Simulation summary

r²SCAN + Landauer transport gives the fcc Ir(111)/rocksalt ZrN(001)/fcc Ir(111) heterostructure with a ZrN thickness of 4 atomic planes (bottom-up layer order, 5:3:5 surface meshes in the common cell, largest strain 1.8%, in-plane misorientation of close-packed rows 14° between layers 1 and 2 and 14° between layers 2 and 3, crystal axes of the two leads aligned) (remark: this method missed its lab check on sharp joins of pure metals; an idealized interface) an area-normalized resistance of 23.0 fΩ m², a R̄ of 97.8 % and a Landauer–Büttiker conductance per unit area of 0.04246 ×10¹⁵ S/m².

r²SCAN+rVV10 predicts that an O atom (in C8H20HfO4; bonded to C and Hf; one of 3 alike) of reacted Hf(OEt)4 (split into C6H15HfO3 (on O) and C2H5O (on Si)) on amorphous SiO2 with 4.1 OH per nm² (coverage 0.34 per nm²) (remark: one small patch, and a learned potential made the glass; the surface is metastable, as it has a lower form; other products may be lower) has an interatomic distance between bonded O and C atoms of 1.41 angstrom, an interatomic distance between bonded O and Hf atoms of 1.91 angstrom and a z coordinate relative to the highest non-hydrogen atom of the slab without adsorbate of 1.2 angstrom.

DFT (PBEsol) gives Ga2O3 (space group C2/m, no. 12) (β-Ga2O3 structure, b < c < a, β = 104°, (100)[00-1] shear, other stress components relaxed) a shear component of the Cauchy stress at an imposed shear strain of 1.4% of 1.04 GPa, a shear component of the Cauchy stress at an imposed shear strain of 3.5% of 2.61 GPa, a shear component of the Cauchy stress at an imposed shear strain of 7% of 5.22 GPa, a shear component of the Cauchy stress at an imposed shear strain of 10.5% of 7.78 GPa, a shear component of the Cauchy stress at an imposed shear strain of 14% of 10.2 GPa and a shear component of the Cauchy stress at an imposed shear strain of 17.5% of 12.5 GPa.

rev-vdW-DF2//r²SCAN+rVV10 predicts that an inhibitor layer of ethanol (bound by EtOH + OH* → C2H5O* + H2O) on amorphous WO3 with 4.1 × 10¹⁴ OH/cm² (model of W native oxide) (slab cell with a surface area of 1.46 nm²) (remark: r2SCAN+rVV10 missed its lab check on layers' densities and losses; another form might fill its gaps; one patch of a glass that a learned potential made; this layer may not form) has a saturation coverage θ_sat (filled until no sites remain or further molecules gain over 0.5 eV less than the first) of 3.4 molecules per nm².

LDA on r²SCAN+rVV10 geometries predicts that a Wulff-shaped particle of tetragonal (P42/nmc) HfO2 (bare, from bulk and surface energies alone) (remark: the same calculation in r2SCAN+rVV10 missed its lab check; rough under about 2 nm) has an equivalent sphere diameter below which it is more stable than the monoclinic (P21/c) phase (at that phase's density) of 0.86 nm.

r²SCAN+rVV10//rev-vdW-DF2 gives Ru(CO)5* dissociation to Ru(CO)4* + CO* on RuAl(100)-Al (remark: this method puts whole depositions too far uphill) a reaction energy E_rxn, non-interacting separate adsorbates of -0.12 eV.

r²SCAN+rVV10 predicts that one HCl molecule in Si36O75H6 model of amorphous SiO2 with a 1:6 OH-to-Si ratio (bottleneck geometry for a single cell: centre to nearest atom of the empty glass 2.24 Å, ring composition 10 Si and 10 O, shortest guest–glass separation H···O 2.12 Å) (remark: not checked against measurements; the glass is a bond-switching model) has a permeation energy barrier ΔE_perm (top of the easiest pathway through the glass, with the free gas as zero) of 0.46 eV, a bottleneck energy of the easiest diffusion path through the glass, relative to the most stable site of 0.93 eV and a ΔZPE (permeation barrier) of 0.06 eV.

r²SCAN with HSE06 band edges gives interstitial Fe in GeSi3 (space group P-4m2, no. 115) (ordered alloy) (remark: a lower state may be missing; a further charge may be stable; this method missed its lab check) a q_max (stable charge states) of 1 e and a q_min (lowest stable charge state) of 0.00 e.

HSE06 hybrid DFT predicts that interstitial Al in 3R-MoS2 (space group R3m, no. 160) (remark: a lower state may be missing; this method missed its lab check) has a q_min (lowest stable charge state) of 0.00 e.

binary-encounter-Bethe (BEB) theory on Hartree-Fock orbitals with an ωB97M-V threshold predicts that gaseous ReF5 (name: rhenium pentafluoride) (remark: not checked against measurements; Hartree-Fock's electronic state may differ from DFT's) has an electron-impact TICS at 12 eV of 0.0647 Å², an electron-impact TICS at 15 eV of 0.242 Å², an electron-impact TICS at 20 eV of 0.734 Å², an electron-impact TICS at 30 eV of 3.15 Å², an electron-impact TICS at 50 eV of 6.06 Å² and an electron-impact TICS at 70 eV of 7.42 Å².

optB88-vdW//rev-vdW-DF2 gives the surface reaction Al(CH3CH(CH2)CH3)F2(ads) → AlF2(ads) + CH3CH(CH2)CH3(ads) on the Al termination of Al3Ta(110) (remark: this method puts whole depositions too far uphill) a reaction energy E_rxn, non-interacting separate adsorbates of 0.86 eV.

r2SCAN meta-GGA predicts that a Zn atom (neighbours O at 1.90, 1.96 and 1.97 Å; nearest metal Zn at 2.73 Å; 3.1 Å from the defect) at an O vacancy holding one H (charge 0; as H on metal; the missing O was bonded to 2 In and 2 Zn; nearest metals Zn at 2.0 Å, In at 2.1 Å, In at 2.4 Å, Zn at 3.0 Å and Zn at 3.1 Å) in amorphous indium zinc oxide with an atomic In:Zn ratio of 1:3 (remark: a learned potential made the glass; this form is never the stable one in HSE06) has an atomic s spin population ρ_s in the PAW sphere of 0.005 electrons, a p-orbital spin population in the atom's PAW sphere of 0.025 electrons and an atomic d spin population ρ_d within the PAW radius of 0.027 electrons.

PBE0-D3(BJ)/SMD//B3LYP-D4 with no outer waters gives the aqueous conversion of [Cu(C2H2N3)(H2O)5]⁺ (octahedral, doublet, ligand bound by 1 ring N) to [Cu(C2H3N3)(OH)(H2O)2]⁺ (square planar, doublet, ligand bound by 1 ring N, protonated at ring N) (balanced by liquid water; ligand, in any protonation state: 1,2,4-triazole) (remark: not checked against measurements) a standard ΔG at 25 °C of 2.4 kJ mol⁻¹.

transition-state theory on rev-vdW-DF2//r²SCAN+rVV10 predicts that the reaction [C4H4N]* + Mo(CO)6 → [C4H4N]Mo(CO)5* + CO at a full inhibitor layer of pyrrole (bound by pyrrole → C4H4N* + ½ H2; 4.6 per nm²) on Mo (110), bare (1.54 nm² supercell, gas pressure 10 Pa) (remark: not checked against measurements; with estimated vibrations) has a log10 of the net rate per site in s⁻¹ at 150 °C, ignoring competing reactions of -9.5, a log10 of the net rate per site in s⁻¹ at 250 °C, ignoring competing reactions of -8.4 and a log10 of the net rate per site in s⁻¹ at 350 °C, ignoring competing reactions of -7.6.

LAK on r²SCAN geometries predicts that an In atom (bonded to 5 O at 2.05 to 2.27 Å) in amorphous InGaZnO4 (quenched, defect-free, sample ID 6) (remark: such values missed their lab check, which had only other elements; a learned potential made the glass; the sign means little, as η is near 1) has a quadrupole coupling constant C_Q of ¹¹⁵In of -207 MHz.

DFT (PBEsol) predicts that wurtzite AlN with Ca on 16.7% of the cation sites and Zr on 16.7% of the cation sites ((0001) film at +3% biaxial strain, one quasi-random Al32Ca8Zr8N48 cell) (remark: the same calculation in r2SCAN+rVV10 missed its lab check) has a piezoelectric coupling coefficient k_t^2 of 27.7 %.

PBE0-D3(BJ)/SMD//B3LYP-D4 gives Ge–H bond rupture by F⁻(aq) in the Ge model cluster GeH(GeH3)(OH)–H (associative attack at 1 molar etchant, with 3 more water molecules included explicitly) (remark: this method missed its lab check; the change with temperature is unreliable; rough, as its top isn't a saddle; ωB97M-V's barriers for Ge and SiGe are far above those from measured etch rates) a log10 k (Eyring, per bond, k in s⁻¹, 80 °C, 1 M etchant) of -10.1.

scalar-relativistic MP2 gives an isolated pair of neutral P and Re atoms (lowest electronic state found, spin-unrestricted) (remark: unlike r2SCAN's) an excess of α over β electrons at an interatomic distance of 0.7 Å of 0.00, an excess of α over β electrons at an interatomic distance of 0.8 Å of 0.00, an excess of α over β electrons at an interatomic distance of 1.4 Å of 2, an excess of α over β electrons at an interatomic distance of 1.5 Å of 2, an excess of α over β electrons at an interatomic distance of 1.6 Å of 2 and an excess of α over β electrons at an interatomic distance of 2 Å of 0.00.

harmonic transition-state theory on r²SCAN+rVV10//rev-vdW-DF2 predicts that the dissociation of SiHBr2* into SiBr2* and H* on Si-terminated hexagonal MoSi2(10-11) (remark: the same calculation in rev-vdW-DF2 missed its lab check on barriers; no saddle, as the path falls straight to the products) has a common logarithm of the rate constant of the back reaction in s⁻¹ per site, at 300 °C and unit coverages of 6.7.

r²SCAN+rVV10 gives a free-standing (001) film of 8 cation layers cut from polar orthorhombic (Pca21) ZrO2 (polar axis c, with 2 H2O taken up on each face per 27 Å² cell, faces named by its polarization as cut) (remark: not checked against measurements; the film left that phase as it relaxed, and what it became depends on the search; sensitive to the arrangement of H; the k-mesh can miss a band edge) an ionization energy (IE) of the surface toward which the polarization points of 5.20 eV, an ionization energy (IE) at the face with negative polarization charge of 5.86 eV, a χ (P⁺ surface) of 0.83 eV, an electron affinity χ of the negatively poled surface of 1.50 eV and a calculated VBM–CBM gap (counting any surface states) of 4.4 eV.

HSE06 hybrid DFT gives a vacancy on the O sublattice in c-In2O3 (charge +1, spin 1/2, about C1 symmetry, nucleus: O with 4 In at 2.15 to 2.28 Å, 2.15 Å from the atom with the most spin) (remark: probably depends on the cell's size) a ¹⁷O A_iso of -72.6 MHz, an A_dip(¹⁷O) (A∥ = A_iso + 2A_dip) of -5.58 MHz, a Voronoi spin population of the atom of 0.049 electrons, a s contribution to the site's PAW-sphere spin magnetisation of 0.008 electrons and a p-orbital spin population in the atom's PAW sphere of 0.024 electrons.

rev-vdW-DF2//r²SCAN+rVV10 gives the reaction Al* + 3 F* + PEt3(g) → Al vacancy + AlF3(PEt3)(g) at a top Al atom (originally bonded to 3 O and 3 F) on surface-fluorinated α-Al2O3(0001), 15.3 F nm⁻² (A = 1.37 nm² per surface cell) (remark: not checked against measurements) an overall ΔE per removed atom of 2.40 eV.

ωB97M-V//ωB97X-D3(BJ) predicts that the electron-attachment-induced fragmentation of vapor-phase HfCl3(O2CH) into HfCl2(O2CH)⁻ and neutral Cl (remark: not checked against measurements) has a 0 K thermochemical threshold energy of 3.99 eV.

ωB97M-V with measured sublimation enthalpies predicts that the reaction Ru(CH2CHCHCH2)(CO)3(g) + 2 H2(g) → Ru(s) + 3/2 C2H4(g) + 3 CO(g) + CH4(g) (remark: this method missed its lab check) has a reaction enthalpy ΔH at T = 298 K of 0.11 eV.